interstitial Mo in amorphous Ru80P20 (largest-void insertion with ionic relaxation, mean of the per-site values) was studied in RPBE on r2SCAN geometries (remark: not checked against measurements; a learned potential made the glass), where its heat of solution relative to bulk Mo equals 0.26 eV and its dissolution energy at the saddle point of the lowest-barrier hop, relative to bulk Mo equals 1.63 eV. Within PBEsol on rescaled r2SCAN geometries, interstitial H in Ni3Al [Pm-3m] (most stable site, H next to 6 Ni, H taken from H2 gas) (remark: not checked against measurements; run without spin, though r2SCAN would give the crystal moments) is found to have a dissolution energy neglecting zero-point vibrations of -0.69 eV and a solution energy including r2SCAN zero-point energy of -0.66 eV. Within PBEsol on r2SCAN geometries, interstitial Zn in amorphous Si4O5N2 (charge state q = +1, electron chemical potential at midgap, average over the cells' most stable sites) (remark: not checked against measurements; a learned potential made the glass; charge or spin leaves the guest in some cells) is found to have a heat of solution relative to bulk Zn of 1.50 eV and an incorporation energy relative to an isolated Zn atom of -0.08 eV. One NH3 molecule in low-density non-crystalline SiO2 (most stable location in one simulation box, center-to-nearest-atom distance in undisturbed glass: 2.16 Å, shortest contact: N···Si 1.90 Å) was studied in rev-vdW-DF2 on r2SCAN+rVV10 geometries (remark: not checked against measurements; the glass is a bond-switching model), where its energy of solution from the gas phase (negative if energetically favourable) equals -0.70 eV. The Zn_Mo defect in MoSi2 [#139] (rich limits from the elemental reference phases or the onset of spontaneous vacancy formation, neglecting secondary compound phases) was studied in RPBE on r2SCAN geometries (remark: not checked against measurements; may not be converged with the cell's size), where its dissolution energy of Zn from bulk Zn (Mo-rich) equals 3.77 eV and its dissolution energy of Zn from bulk Zn (Si-rich) equals 2.39 eV. Within r2SCAN on r2SCAN+rVV10 geometries, one Ne atom in a-Si:H with 10 at.% H (H12Si108 model) (most stable location in one simulation box, center-to-nearest-atom distance in undisturbed glass: 2.27 Å, shortest contact: Ne···H 2.35 Å) (remark: not checked against measurements; a learned potential made the glass) is found to have an energy of solution from the gas phase (negative if energetically favourable) of 0.03 eV. P at a vacancy trap on the Ti sublattice of AlTi [#123] (P coordinated by 7 Ti and 5 Al, one Al displaced from its site onto the Ti sublattice, vacancy formation energy included, P from PH3 with H2 as by-product, removed Ti referenced to elemental Ti) was studied in r2SCAN+rVV10 on rescaled r2SCAN geometries (remark: not checked against measurements; run without spin, though r2SCAN would give the crystal moments), where its dissolution energy neglecting zero-point vibrations equals -0.56 eV and its solution energy including r2SCAN zero-point energy equals -0.76 eV. The Si_Mo defect in MoN [#62] (rich limits from the elemental reference phases or the onset of spontaneous vacancy formation, neglecting secondary compound phases) was studied in RPBE on r2SCAN geometries (remark: not checked against measurements; the perfect host can distort, which makes this less sure; may not be converged with the cell's size), where its dissolution energy of Si from bulk Si (Mo-rich) equals 1.70 eV and its dissolution energy of Si from bulk Si (N-rich) equals 1.26 eV. an extra Rh atom in OSG (SiCOH) with a methyl group on every Si (charge state q = -1, electron chemical potential at midgap, average over the cells' most stable sites) was studied in DD-PBE0 on r2SCAN geometries (remark: not checked against measurements; the glass is a bond-switching model), where its incorporation energy relative to an isolated Rh atom equals 1.29 eV. Interstitial F in Mo [Im-3m] (most stable site, F next to 4 Mo, F taken from F2 gas) was studied in PBEsol on rescaled r2SCAN geometries (remark: not checked against measurements), where its dissolution energy neglecting zero-point vibrations equals 1.68 eV and its solution energy including r2SCAN zero-point energy equals 1.73 eV. Within r2SCAN+rVV10 on rescaled r2SCAN geometries, the Cl_i defect in AlOs [#221] (most stable position, Cl coordination: 2 Al + 4 Os, Cl source: Cl2(g)) (remark: not checked against measurements) is found to have a dissolution energy neglecting zero-point vibrations of 5.82 eV and a solution energy including r2SCAN zero-point energy of 5.87 eV. Within PBEsol on r2SCAN geometries, one extra Ca atom in 7% F fluorosilicate glass (SiOF) (in the 0 charge state, mean over the most stable site of each cell) (remark: not checked against measurements; the glass is a bond-switching model) is found to have a heat of solution relative to bulk Ca of -0.58 eV and an incorporation energy relative to an isolated Ca atom of -2.69 eV.